First-principles data

formula	case	functional	remark	energy relative to 0.25 perovskite SrZrO3 + 0.75 perovskite SrSnO3 [meV per formula unit]
Zr-site-substituted SrZrO₃ in the perovskite structure (6 Sn per 8 f.u.)	single SQS, relaxed to zero stress	HSE06 on r2SCAN+rVV10 geometries	not checked against measurements	-27.4